With PBEsol+D3(BJ), we obtain for a neutral magnesium vacancy (V_Mg) in Mg2GeO4 (magnesium orthogermanate) (No. 70) (supercell of 28 atoms) a computed largest Eg near the Fermi energy of 3.268 eV and a computed energy gap between occupied and unoccupied states of 0.000 eV. As measured, Mg2GeO4 (spinel, Fd-3m) has an optical gap of 5.1 eV (film, spectroscopic ellipsometry). With r²SCAN, we obtain for oxygen on the fluorine site (O_F) in sellaite (magnesium difluoride) (12.5% O doping) (remark: doubtful) a computed largest Eg near the Fermi energy of 4.342 eV. In experiments on undoped MgF2 (P42/mnm), the optical gap is 11.8 eV (single crystal). Calculations on a neutral oxygen vacancy (V_O) (7-fold site) in Cs4FeO3 (No. 2) (supercell of 32 atoms) with r²SCAN (remark: doubtful: the moment doesn't fit the electron count, so bands are partly filled on this k-mesh) yield a computed largest Eg near the Fermi energy of 0.713 eV and a computed energy gap between occupied and unoccupied states of 0.000 eV. With HSE06+D3(BJ), we obtain for sulfur on the tellurium site (S_Te) (site 7 of 7) in Bi3Sb3Se2Te7 (No. 156) (substituted fraction x = 1/21) a computed largest Eg near the Fermi energy of 0.612 eV and a computed energy gap between occupied and unoccupied states of 0.612 eV. With HSE, we obtain for In5AlP5As (Cm) a computed largest Eg near the Fermi energy of 1.499 eV and a computed energy gap between occupied and unoccupied states of 1.499 eV. Calculations on carbon on the sulfur site (C_S) (site 3 of 3) in Cu2HgSiS4 (No. 31) (12.5% C doping) with RS-DDH+SOC yield a computed largest Eg near the Fermi energy of 0.926 eV and a computed energy gap between occupied and unoccupied states of 0.926 eV. Calculations on indium on the silicon site (In_Si) in Li2CdSiO4 (No. 31) (substituted fraction x = 1/4) with SOGGA yield a computed largest Eg near the Fermi energy of 2.418 eV and a computed energy gap between occupied and unoccupied states of 0.000 eV. Calculations on phosphorus on the arsenic site (P_As) in Tl2CuAsO4 (No. 4) (substituted fraction x = 1/4) with HSE yield a computed largest Eg near the Fermi energy of 3.145 eV and a computed energy gap between occupied and unoccupied states of 3.145 eV. With HISS, we obtain for SrCuCrS3 (No. 11) a computed largest Eg near the Fermi energy of 1.753 eV, a computed energy gap between occupied and unoccupied states of 1.753 eV and a highest spin moment of any atom of 3.013 μ_B. With LDA, we obtain for a neutral O vacancy (site 3 of 3) in CaMoSiO5 (C2/c) (32-atom cell) (remark: doubtful: the moment doesn't fit the electron count, so bands are partly filled on this k-mesh) a computed largest Eg near the Fermi energy of 0.743 eV and a computed energy gap between occupied and unoccupied states of 0.000 eV. With GW (G₀W₀@r2SCAN), we obtain for BeCu2SnTe4 (No. 82) a computed largest Eg near the Fermi energy of 0.457 eV and a computed energy gap between occupied and unoccupied states of 0.457 eV. With r2SCANh, we obtain for AlN (aluminium nitride) a computed largest Eg near the Fermi energy of 5.670 eV and a computed energy gap between occupied and unoccupied states of 5.670 eV. Experiment gives AlN (P63mc) a band gap of 6.2 eV (2H, 300 K).